{"compound": "VTa3C2", "space_group": "#156", "method": "RPBE", "formation energy [eV/atom]": -0.6}